Simulation summary

According to DFT-PBEsol, FeZnSb$_{2}$ [P$\bar{3}$m1] has a formation enthalpy of 0.00 eV/atom.

According to PET-OMAD-S (machine-learned potential), TiNbRu$_{2}$Al$_{4}$ [P$\bar{4}$m2] (remark: doubtful: it relaxed to a cell whose proportions differ from the given one's by over 8%) has a formation enthalpy of -0.44 eV/atom.

At the DFT-PBE level, ordered Ta$_{1.5}$Nb$_{1.5}$Sb [R$\bar{3}$] (2:2 superlattice) shows a formation enthalpy of -0.19 eV/atom.

According to DFT (LDA), a freestanding sheet of Bi$_{2}$SeTe$_{2}$ has a formation enthalpy of -0.22 eV/atom.

According to DFT (r2SCAN), HfTiZr2N4 [Cm] (1 + 1 superlattice) has a formation enthalpy of -1.90 eV/atom.

At the PET-OMat-S (machine-learned potential) level, lanthanum digermanide (LaGe$_{2}$) [P6/mmm] shows a formation enthalpy of -0.67 eV/atom.

At the PET-OMat-S (machine-learned potential) level, CaMg$_{2}$Sb$_{2}$ [P$\bar{3}$m1] shows a formation enthalpy of -0.71 eV/atom.

At the vdW-DF2 level, HfTiSi2 [Cmmm] (remark: doubtful: it relaxed to a cell whose proportions differ from the given one's by over 8%) shows a formation enthalpy of -0.21 eV/atom.